Computed values

| Formula | Space group | System | Method | Result |
|---|---|---|---|---|
| Pt₆ScMg₈ (101̄1) surface | R3̄ | 12.3 Å thick film | HSE06 | density of states N(E) averaged over approximately E_F ± 0.2 eV 0.328 states/eV per atom |
| Au₂GeBi₂ (010) surface | P1̄ | 12.0 Å thick film | r2SCAN | density of states N(E) averaged over approximately E_F ± 0.2 eV 0.430 states/eV per atom |
| Mg2In3 | R-3m | - | PBEsol | density of states N(E) averaged over approximately E_F ± 0.2 eV 0.408 states/eV per atom |
| MoV₆ (112̄0) surface | R3̄ | 5.6 Å thick film | SCAN+rVV10 | density of states N(E) averaged over approximately E_F ± 0.2 eV 1.488 states/eV per atom |
| V3Au2 | I4/mmm | - | HISS | density of states N(E) averaged over approximately E_F ± 0.2 eV 0.481 states/eV per atom |
| Ti2CoPd | P4/mmm | (110) surface, 9.9 Å film | LDA | density of states N(E) averaged over approximately E_F ± 0.2 eV 1.457 states/eV per atom; maximum atom-resolved spin moment 0.012 μB |
| Zn₃CrZr₄ (110) surface | P4/mmm | 4.6 Å thick film | HSE06 | density of states N(E) averaged over approximately E_F ± 0.2 eV 0.572 states/eV per atom; spin polarization P close to the Fermi level -8.80 %; maximum atom-resolved spin moment 3.119 μB |
| Mn₃Ta₂Hf (110) surface | P4/mmm | 6.5 Å thick film | PBEsol | density of states N(E) averaged over approximately E_F ± 0.2 eV 1.022 states/eV per atom; spin polarization P close to the Fermi level -45.45 %; maximum atom-resolved spin moment 1.737 μB |